{"compound": "8-formula-unit anatase TiO2 cell containing 1 Lu_Ti and 1 F_O", "system": "lowest arrangement found, stress-free, space group Cmm2, the ideal anatase cell's axes a ≤ b", "method": "DFT-PBEsol", "remark": "the same calculation in r2SCAN+rVV10 missed its lab check; the cell is polar, so this may be a frozen ferroelectric's response", "soft-mode frequency along a [cm-1]": 126, "soft-mode frequency along b [cm-1]": 53, "soft-mode frequency along c [cm-1]": 341, "soft-mode share of the ionic permittivity along a": 0.14, "soft-mode share of the ionic permittivity along b": 0.39, "soft-mode share of the ionic permittivity along c": 0.49}
{"compound": "a (111) superlattice of perovskite SrTiO3 and LaScO3", "system": "1 and 1 cation planes in turn, stress-free, space group Pc, pseudocubic axes a ≤ b ≤ c", "method": "DFT (LDA)", "remark": "the same calculation in r2SCAN+rVV10 missed its lab check; the cell is polar, so this may be a frozen ferroelectric's response; omits the quantum motion that keeps real SrTiO3 non-polar", "soft-mode frequency along a [cm-1]": 139, "soft-mode frequency along b [cm-1]": 167, "soft-mode frequency along c [cm-1]": 167, "soft-mode share of the ionic permittivity along a": 0.12, "soft-mode share of the ionic permittivity along b": 0.14, "soft-mode share of the ionic permittivity along c": 0.14}
{"compound": "rutile-phase TiO2 containing 2 Nd in place of Ti and 1 vacant O site per 12 formula units", "system": "most stable ordering identified (P1), optimized at zero stress, undistorted rutile axes labeled so that a ≤ b", "method": "r2SCAN+rVV10", "remark": "this method missed its lab check; the rutile cell is partly reconstructed; the rutile cell can't hold a distortion that may lower it; the cell is polar, so this may be a frozen ferroelectric's response; undoped rutile TiO2 comes out much too soft", "soft-mode frequency along a [cm-1]": 188, "soft-mode frequency along b [cm-1]": 65, "soft-mode frequency along c [cm-1]": 357, "soft-mode share of the ionic permittivity along a": 0.24, "soft-mode share of the ionic permittivity along b": 0.09, "soft-mode share of the ionic permittivity along c": 0.11}
{"compound": "Dy-substituted anatase TiO2 with 2 Dy on the Ti sublattice and 1 vacancy on the O sublattice per 12 f.u.", "system": "lowest-energy configuration found, zero stress, space group P1, axes of the ideal anatase cell with a ≤ b", "method": "r2SCAN+rVV10", "remark": "this method missed its lab check; the anatase cell is partly reconstructed", "soft-mode frequency along a [cm-1]": 192, "soft-mode frequency along b [cm-1]": 128, "soft-mode frequency along c [cm-1]": 304, "soft-mode share of the ionic permittivity along a": 0.05, "soft-mode share of the ionic permittivity along b": 0.10, "soft-mode share of the ionic permittivity along c": 0.10}
{"compound": "rutile TiO2", "system": "(110) film strained 50% of the way to the lattice of MoO2, space group Imma, the ideal rutile cell's axes a ≤ b", "method": "r2SCAN+rVV10", "remark": "this method missed its lab check; r2SCAN+rVV10 missed a lab check of how strain shifts anatase's soft mode; undoped rutile TiO2 comes out much too soft", "soft-mode frequency along a [cm-1]": 118, "soft-mode frequency along b [cm-1]": 118, "soft-mode frequency along c [cm-1]": 116, "soft-mode share of the ionic permittivity along a": 0.18, "soft-mode share of the ionic permittivity along b": 0.18, "soft-mode share of the ionic permittivity along c": 0.20}
{"compound": "anatase TiO2 with 2 Al for Ti and 2 interstitial H in 8 formula units", "system": "lowest arrangement found, stress-free, space group P21, the ideal anatase cell's axes a ≤ b", "method": "DFT (LDA)", "remark": "the same calculation in r2SCAN+rVV10 missed its lab check", "soft-mode frequency along a [cm-1]": 264, "soft-mode frequency along b [cm-1]": 264, "soft-mode frequency along c [cm-1]": 324, "soft-mode share of the ionic permittivity along a": 0.20, "soft-mode share of the ionic permittivity along b": 0.20, "soft-mode share of the ionic permittivity along c": 0.21}
{"compound": "perovskite SrTiO3 with 1 La for Sr and 1 Al for Ti in 4 formula units", "system": "lowest arrangement found, (001) film at +2% biaxial strain, space group P1, pseudocubic axes a ≤ b", "method": "r2SCAN+rVV10", "remark": "this method missed its lab check; functionals disagree on how polar it is; for one orientation of the dopants; the cell is polar, so this may be a frozen ferroelectric's response; r2SCAN+rVV10 missed a lab check of how strain shifts anatase's soft mode; omits the quantum motion that keeps real SrTiO3 non-polar", "soft-mode frequency along a [cm-1]": 42, "soft-mode frequency along b [cm-1]": 75, "soft-mode frequency along c [cm-1]": 159, "soft-mode share of the ionic permittivity along a": 0.30, "soft-mode share of the ionic permittivity along b": 0.66, "soft-mode share of the ionic permittivity along c": 0.11}
{"compound": "8-formula-unit anatase TiO2 cell containing 1 W_Ti and 2 N_O", "system": "stress-free Cm phase, most stable arrangement tested, ideal anatase frame with a ≤ b", "method": "r2SCAN+rVV10", "remark": "this method missed its lab check", "soft-mode frequency along a [cm-1]": 262, "soft-mode frequency along b [cm-1]": 167, "soft-mode frequency along c [cm-1]": 304, "soft-mode share of the ionic permittivity along a": 0.63, "soft-mode share of the ionic permittivity along b": 0.11, "soft-mode share of the ionic permittivity along c": 0.35}
{"compound": "rock-salt MgO supercell with 1 of its 16 Mg atoms replaced by Be", "system": "film orientation: (111), biaxial strain: 0%, SG: R3m, axes: pseudocubic, a ≤ b ≤ c", "method": "DFT-PBEsol", "remark": "the same calculation in r2SCAN+rVV10 missed its lab check; r2SCAN+rVV10 missed a lab check of how strain shifts anatase's soft mode", "soft-mode frequency along a [cm-1]": 374, "soft-mode frequency along b [cm-1]": 374, "soft-mode frequency along c [cm-1]": 374, "soft-mode share of the ionic permittivity along a": 0.13, "soft-mode share of the ionic permittivity along b": 0.13, "soft-mode share of the ionic permittivity along c": 0.13}
{"compound": "Ruddlesden-Popper Ba3Zr2O7", "system": "stress-free, space group Cmcm, the ideal Ruddlesden-Popper cell's axes a ≤ b", "method": "DFT-PBEsol", "remark": "the same calculation in r2SCAN+rVV10 missed its lab check; functionals give different space groups", "soft-mode frequency along a [cm-1]": 94, "soft-mode frequency along b [cm-1]": 94, "soft-mode frequency along c [cm-1]": 125, "soft-mode share of the ionic permittivity along a": 0.29, "soft-mode share of the ionic permittivity along b": 0.29, "soft-mode share of the ionic permittivity along c": 0.12}
{"compound": "perovskite-type BaTiO3", "system": "(110) film clamped to the lattice of SrRuO3, space group Amm2, pseudocubic axes a ≤ b", "method": "DFT-PBEsol", "remark": "the same calculation in r2SCAN+rVV10 missed its lab check; the cell is polar, so this may be a frozen ferroelectric's response; r2SCAN+rVV10 missed a lab check of how strain shifts anatase's soft mode", "soft-mode frequency along a [cm-1]": 192, "soft-mode frequency along b [cm-1]": 192, "soft-mode frequency along c [cm-1]": 127, "soft-mode share of the ionic permittivity along a": 0.14, "soft-mode share of the ionic permittivity along b": 0.14, "soft-mode share of the ionic permittivity along c": 0.98}
{"compound": "rutile TiO2/GeO2 (110) superlattice", "system": "2 and 2 cation planes in turn, stress-free, space group Pmma, the ideal rutile cell's axes a ≤ b", "method": "r2SCAN+rVV10", "remark": "this method missed its lab check; the soft mode is very sensitive to the pseudopotentials; undoped rutile TiO2 comes out much too soft", "soft-mode frequency along a [cm-1]": 196, "soft-mode frequency along b [cm-1]": 196, "soft-mode frequency along c [cm-1]": 76, "soft-mode share of the ionic permittivity along a": 0.19, "soft-mode share of the ionic permittivity along b": 0.19, "soft-mode share of the ionic permittivity along c": 0.65}
{"compound": "anatase TiO2 with 2 Ga for Ti and 2 Cl for O in 8 formula units", "system": "lowest arrangement found, stress-free, space group P21, the ideal anatase cell's axes a ≤ b", "method": "r2SCAN+rVV10", "remark": "this method missed its lab check; the anatase cell is probably only metastable", "soft-mode frequency along a [cm-1]": 301, "soft-mode frequency along b [cm-1]": 301, "soft-mode frequency along c [cm-1]": 180, "soft-mode share of the ionic permittivity along a": 0.17, "soft-mode share of the ionic permittivity along b": 0.17, "soft-mode share of the ionic permittivity along c": 0.15}
{"compound": "perovskite-type CaHfO3", "system": "(001) film, 0% biaxial epitaxial strain, Pnma, apc ≤ bpc", "method": "r2SCAN+rVV10", "remark": "this method missed its lab check; functionals give different space groups; r2SCAN+rVV10 missed a lab check of how strain shifts anatase's soft mode", "soft-mode frequency along a [cm-1]": 191, "soft-mode frequency along b [cm-1]": 91, "soft-mode frequency along c [cm-1]": 191, "soft-mode share of the ionic permittivity along a": 0.25, "soft-mode share of the ionic permittivity along b": 0.22, "soft-mode share of the ionic permittivity along c": 0.25}
{"compound": "(Mg, La) co-substituted perovskite SrTiO3 (1 Mg on Ti sites and 2 La on Sr sites per 4 formula units)", "system": "lowest-energy configuration found, zero stress, space group P1, pseudocubic axes with a ≤ b ≤ c", "method": "DFT-PBEsol", "remark": "the same calculation in r2SCAN+rVV10 missed its lab check; the cell is polar, so this may be a frozen ferroelectric's response; omits the quantum motion that keeps real SrTiO3 non-polar", "soft-mode frequency along a [cm-1]": 90, "soft-mode frequency along b [cm-1]": 143, "soft-mode frequency along c [cm-1]": 137, "soft-mode share of the ionic permittivity along a": 0.73, "soft-mode share of the ionic permittivity along b": 0.26, "soft-mode share of the ionic permittivity along c": 0.14}
{"compound": "perovskite SrTiO3", "system": "(001) film at 0% biaxial strain, space group Cc, pseudocubic axes a ≤ b", "method": "DFT-PBEsol", "remark": "the same calculation in r2SCAN+rVV10 missed its lab check; functionals disagree on how polar it is; the cell is polar, so this may be a frozen ferroelectric's response; its symmetry isn't settled; r2SCAN+rVV10 missed a lab check of how strain shifts anatase's soft mode; omits the quantum motion that keeps real SrTiO3 non-polar", "soft-mode frequency along a [cm-1]": 26, "soft-mode frequency along b [cm-1]": 28, "soft-mode frequency along c [cm-1]": 26, "soft-mode share of the ionic permittivity along a": 0.11, "soft-mode share of the ionic permittivity along b": 0.22, "soft-mode share of the ionic permittivity along c": 0.36}
{"compound": "anatase TiO2 with 1 Sc for Ti and 1 Cl for O in 8 formula units", "system": "lowest arrangement found, stress-free, space group P1, the ideal anatase cell's axes a ≤ b", "method": "DFT-PBEsol", "remark": "the same calculation in r2SCAN+rVV10 missed its lab check; functionals give different space groups; the cell is polar, so this may be a frozen ferroelectric's response", "soft-mode frequency along a [cm-1]": 137, "soft-mode frequency along b [cm-1]": 55, "soft-mode frequency along c [cm-1]": 335, "soft-mode share of the ionic permittivity along a": 0.29, "soft-mode share of the ionic permittivity along b": 0.38, "soft-mode share of the ionic permittivity along c": 0.21}
{"compound": "rutile TiO2 codoped with 2 La_Ti and 1 W_Ti per 8 f.u.", "system": "most stable ordering identified (P1), optimized at zero stress, undistorted rutile axes labeled so that a ≤ b", "method": "r2SCAN+rVV10", "remark": "this method missed its lab check; the rutile cell is partly reconstructed; undoped rutile TiO2 comes out much too soft", "soft-mode frequency along a [cm-1]": 156, "soft-mode frequency along b [cm-1]": 149, "soft-mode frequency along c [cm-1]": 395, "soft-mode share of the ionic permittivity along a": 0.31, "soft-mode share of the ionic permittivity along b": 0.17, "soft-mode share of the ionic permittivity along c": 0.06}
{"compound": "perovskite-type BaTiO3", "system": "epitaxial (001) film, -2% in-plane biaxial strain, P4mm symmetry, axes apc ≤ bpc", "method": "r2SCAN+rVV10", "remark": "this method missed its lab check; the cell is polar, so this may be a frozen ferroelectric's response; r2SCAN+rVV10 missed a lab check of how strain shifts anatase's soft mode", "soft-mode frequency along a [cm-1]": 90, "soft-mode frequency along b [cm-1]": 90, "soft-mode frequency along c [cm-1]": 175, "soft-mode share of the ionic permittivity along a": 0.99, "soft-mode share of the ionic permittivity along b": 0.99, "soft-mode share of the ionic permittivity along c": 0.40}
{"compound": "rutile-phase TiO2 containing 1 Mg in place of Ti and 1 vacant O site per 8 formula units", "system": "most stable configuration found, (110)-oriented film coherently strained on RuO2, P1 symmetry, ideal rutile axes with a ≤ b", "method": "r2SCAN+rVV10", "remark": "this method missed its lab check; for one orientation of the dopants; the cell is polar, so this may be a frozen ferroelectric's response; r2SCAN+rVV10 missed a lab check of how strain shifts anatase's soft mode; undoped rutile TiO2 comes out much too soft", "soft-mode frequency along a [cm-1]": 29, "soft-mode frequency along b [cm-1]": 29, "soft-mode frequency along c [cm-1]": 29, "soft-mode share of the ionic permittivity along a": 0.31, "soft-mode share of the ionic permittivity along b": 0.21, "soft-mode share of the ionic permittivity along c": 0.34}
{"compound": "rutile TiO2/SnO2 (001) superlattice", "system": "5 and 1 cation planes in turn, stress-free, space group Cmcm, the ideal rutile cell's axes a ≤ b", "method": "r2SCAN+rVV10", "remark": "this method missed its lab check; the rutile cell can't hold a distortion that may lower it; undoped rutile TiO2 comes out much too soft", "soft-mode frequency along a [cm-1]": 81, "soft-mode frequency along b [cm-1]": 81, "soft-mode frequency along c [cm-1]": 65, "soft-mode share of the ionic permittivity along a": 0.46, "soft-mode share of the ionic permittivity along b": 0.46, "soft-mode share of the ionic permittivity along c": 0.48}
{"compound": "anatase TiO2:Zr (3 Zr_Ti per 8 f.u.)", "system": "space group P2, single quasi-random configuration, relaxed stress-free cell, referred to ideal anatase axes with a ≤ b", "method": "r2SCAN+rVV10", "remark": "this method missed its lab check; the cell is polar, so this may be a frozen ferroelectric's response", "soft-mode frequency along a [cm-1]": 35, "soft-mode frequency along b [cm-1]": 35, "soft-mode frequency along c [cm-1]": 35, "soft-mode share of the ionic permittivity along a": 0.45, "soft-mode share of the ionic permittivity along b": 0.45, "soft-mode share of the ionic permittivity along c": 0.23}
{"compound": "perovskite PbTiO3", "system": "(001) film at -2% biaxial strain, space group P4mm, pseudocubic axes a ≤ b", "method": "DFT-PBEsol", "remark": "the same calculation in r2SCAN+rVV10 missed its lab check; the cell is polar, so this may be a frozen ferroelectric's response; r2SCAN+rVV10 missed a lab check of how strain shifts anatase's soft mode", "soft-mode frequency along a [cm-1]": 78, "soft-mode frequency along b [cm-1]": 78, "soft-mode frequency along c [cm-1]": 142, "soft-mode share of the ionic permittivity along a": 0.70, "soft-mode share of the ionic permittivity along b": 0.70, "soft-mode share of the ionic permittivity along c": 0.59}
{"compound": "perovskite-type SrTiO3/SrSnO3 superlattice with (001) interfaces", "system": "cation planes per layer: 1 and 1, stress: zero, space group: P1, axes: pseudocubic with a ≤ b", "method": "DFT (LDA)", "remark": "the same calculation in r2SCAN+rVV10 missed its lab check; functionals disagree on how polar it is; the cell is polar, so this may be a frozen ferroelectric's response; its symmetry isn't settled; omits the quantum motion that keeps real SrTiO3 non-polar", "soft-mode frequency along a [cm-1]": 60, "soft-mode frequency along b [cm-1]": 33, "soft-mode frequency along c [cm-1]": 33, "soft-mode share of the ionic permittivity along a": 0.93, "soft-mode share of the ionic permittivity along b": 0.90, "soft-mode share of the ionic permittivity along c": 0.13}